Calculated properties

We ran RPBE//r2SCAN+rVV10 on the reaction Et2S → C4H9S* + H* (by C-H scission; Et2S = diethyl sulfide) on clean W(110) surface (1.13 nm² cell) (remark: r2SCAN+rVV10 missed its lab check on barriers) and found that its activation barrier relative to the adsorbed state is 0.85 eV and its saddle-point energy relative to the isolated reactants is -0.16 eV.

We ran r2SCAN+rVV10 on the etch step Br2(g) → Br (on its neighbour Si) + Br (on the site's own Si), with the surface's Si-Si parted (the first reaction of Br2 near the Si-Si back bond of (*Si)2(*SiH)SiH) on H-terminated Si(100)-(2×1), one H per dimer atom (1.18 nm² cell) (remark: this method missed its lab check on barriers; another bond may react more easily) and found that its E$_{a}$ from the adsorbed state is 0.41 eV, its ΔE$_{TS}$ (relative to the separated reactants) is 0.04 eV, its reverse activation barrier, E$_{a}$,rev is 2.70 eV and its highest overall barrier between any state and a later state on the energy profile is 0.41 eV.

We ran rev-vdW-DF2//r2SCAN+rVV10 on the etch step (*CH2)SiF2(CH3) + HF(g) + NH3(g) → *CH3 + NH3(g) + SiF3(CH3)(g) (HF breaking the last Si-C back bond, with NH3 as the proton's relay) on α-cristobalite SiO2(101) with 4.9 single silanols per nm² (1.63 nm² cell) (remark: r2SCAN+rVV10 missed its lab check on barriers; a higher saddle may lie on the way; a lower adsorbed state, with the proton already passed, may exist; the saddle covers only a later part of the step) and found that its E$_{a}$ (from the adsorbed state) is 1.51 eV.

We ran r2SCAN+rVV10 on the reaction PCl3 → PCl2* + Cl* on clean germanium (100) surface with p(2×2) ordering of buckled dimers (1.28 nm² cell) (remark: this method missed its lab check on barriers; a lower path may exist) and found that its activation barrier relative to the adsorbed state is 0.38 eV and its saddle-point energy relative to the isolated reactants is -0.57 eV.

We ran HSE06-D3(BJ)//r2SCAN+rVV10 on the reaction C6H4N3* + H2 → benzotriazole + H* at a full inhibitor layer of benzotriazole (bound by benzotriazole + NH2* → C6H4N3* + NH3; 3.4 per nm²) on amorphous Si3N4 with 4.3 NH2 and 4.3 NH per nm² (1.16 nm² cell) (remark: r2SCAN+rVV10 missed its lab check on layers' densities and losses; its edge-sharing tetrahedra may be unusually reactive; one patch of a glass that a learned potential made; the slab has a lower form) and found that its activation barrier relative to the adsorbed state is 2.33 eV, its saddle-point energy relative to the isolated reactants is 2.19 eV, its ΔE$_{rxn}$ (separated reactants → adsorbed products) is 0.13 eV, its reaction energy including product desorption, relative to the separated reactants is 1.19 eV and its product desorption energy is 1.07 eV.

When the ligand transfer F* + TiCl4 → Cl* + TiFCl3, which hands Cl to a top Hf atom (originally bonded to 5 F and 3 O; already with 1 Cl in place of as many F) on fluorinated monoclinic HfO2(-111), with 18.3 F per nm² (1.31 nm² cell) is calculated with RPBE//r2SCAN+rVV10 (remark: r2SCAN+rVV10 missed its lab check on barriers; the saddle may be that of another motion; the starting surface has a lower form; the surface is metastable, as it has a lower form), the E$_{a}$ from the adsorbed state is 0.39 eV, the ΔE$_{TS}$ (relative to the separated reactants) is 1.72 eV and the energy barrier of the back reaction from an intermediate is 0.12 eV.

We ran ωB97M-V//r2SCAN+rVV10 on the reaction butanal → butanal* (bound by its C and its O) on amorphous Al$_{2}$O$_{3}$ with 7.2 OH per 100 Å² of surface (1.11 nm² cell) (remark: r2SCAN+rVV10 missed its lab check on barriers; includes a surface proton's move; one patch of a glass that a learned potential made; the slab has a lower form) and found that its activation barrier relative to the adsorbed state is 0.64 eV.

We ran ωB97M-V//r2SCAN+rVV10 on the reaction SnH4(g) → SnH3* + H* (dissociative adsorption; SnH3 goes to the Ge atom and H to the Si atom) at the two atoms of one dimer (bare Si and bare Ge) on H-terminated Si(001)-(2×1) except at the reaction site (2.36 nm² cell) (remark: r2SCAN+rVV10 missed its lab check on barriers) and found that its E$_{a}$ from the adsorbed state is 0.14 eV, its energy of the transition state above the separated reactants is -0.59 eV, its barrier for the reverse reaction is 2.03 eV and its energetic span δE, max(E$_{j}$ − E$_{i}$) with state j after state i is 0.14 eV.

We ran r2SCAN+rVV10 on the reaction Si-O + H2O → Si-OH + H-O of one molecule with one Si-O bond in porous organosilicate glass (SiCOH) with two methyl groups to three Si (modelled as Si27C18O45H54) (at the bond with the lowest transition state found) (remark: barely checked against measurements; the glass is a bond-switching model; probably about 0.2 eV too low, to judge by coupled cluster on molecules) and found that its energy barrier relative to the most stable pre-reaction complex at the bond is 1.35 eV.